PBE+D3 run on Ga2SeS (P-3m1), sheet, 1 layer (remark: doubtful) finished: CBM depth below vacuum = 4.09 eV